bare molybdenum(110), reaction Mo(cht)(CO)3 → Mo(cht)(CO)2* + CO* (Mo(cht)(CO)3 = tricarbonyl(cycloheptatriene)molybdenum) at a full inhibitor layer of aniline (bound by aniline → C6H6N* + ½ H2; 2.6 per nm²), 1.54 nm² surface unit cell, gas-phase pressure of 10 Pa; transition-state theory on r2SCAN+rVV10 (remark: not checked against measurements; from a constrained structure, not a true saddle; the top is only an upper limit; the top may be a constrained point on the way into the layer; with estimated vibrations); kB T² d ln k/dT for the reaction from the adsorbed state at 250 °C 2.42 eV; log10 k_fwd (k_fwd in s⁻¹, adsorbed reactant) at 250 °C -13.6; log10 of the reverse rate constant in s⁻¹ at 250 °C -9.2; log10 of the reaction probability per impingement at T = 250 °C -25.5
bare TiN(100), reaction [C5H7O2]* + Mo(C6H6)2 → [C5H7O2]Mo(C6H6)* + C6H6 at a full inhibitor layer of acetylacetone (enol) (bound by Hacac → C5H7O2* + ½ H2; 3.4 per nm²), less one molecule per cell,, 1.78 nm² cell, gas at 10 Pa; transition-state theory on optB88-vdW//r2SCAN+rVV10 (remark: not checked against measurements; its electronic state is in doubt; the top may be a constrained point on the way into the layer; with estimated vibrations); kB T² d ln k/dT for the reaction from the adsorbed state at 250 °C 1.17 eV; log10 k_fwd (k_fwd in s⁻¹, adsorbed reactant) at 250 °C 1.5